Calculated properties

- polar o-phase (Pca21) HfO2 (001) film with 2 layers of metal ions and vacuum on both sides, polar c axis, 1×2 supercell, 1 O²⁻ added to the positive surface and as many removed from the negative surface per 52 Å² cell, surfaces labeled by the as-cut polarization: r²SCAN on r²SCAN+rVV10 geometries (remark: not checked against measurements; the film left that phase as it relaxed, and what it became depends on the search; rough, as the bare film leaves this phase) surface charge-pair formation energy E_f with respect to the clean film (per pair, negative when favoured) -0.808 eV